cesium molybdenum chloride Cs3Mo2Cl9 in P6_3/mmc, No. 194 / r²SCAN+U+rVV10 / electron effective mass in the ab plane: 3.2 m_0 / electron effective mass along the c axis: 42 m_0
potassium europium fluoride K2EuF6 in Immm, No. 71 / DFT (r2SCAN) / electron effective mass me* along the a direction: 8.6 m_0